Simulation summary

[r²SCAN] Ba2ZrTaO6 [Fm-3m, No. 225] (remark: doubtful: the cell and its end members may not have kept one structure): E_mix (ref. BaZrO3 and BaTaO3, both Pm-3m) = -4.430 meV/atom